Within r2SCAN meta-GGA, Al1 Cu4 La2 Si3 (P-4m2, tetragonal) is found to have a plasma frequency of 4.59 eV, a rms Fermi velocity of 6.43 ×10⁵ m/s, a resistivity times mean free path of 15.5 ×10⁻¹⁶ Ω m², a lowest plasma frequency of 3.64 eV, a highest plasma frequency of 5.00 eV and a resistivity times mean free path along best axis of 13.0 ×10⁻¹⁶ Ω m². Within r2SCAN meta-GGA, Co6 Sc1 Sn6 (P6/mmm, hexagonal) is found to have a log moment slope with log volume of 1.31 and a hydrostatic bulk modulus of 121 GPa. Au1 Pd1 Rh1 Zn3 Zr3 (P-6, hexagonal) was studied in r2SCAN meta-GGA, where its electrons per atom (filled shells, Au 5d) equals 9.6, its band centre from the Fermi level (filled shells, Au 5d) equals -5.31 eV, its electrons per atom (filled shells, Zn 3d) equals 9.9 and its band centre from the Fermi level (filled shells, Zn 3d) equals -7.32 eV. Cr3O5 (C2/c) was studied in r2SCAN+U, where its energy of formation equals -2.3 eV/atom.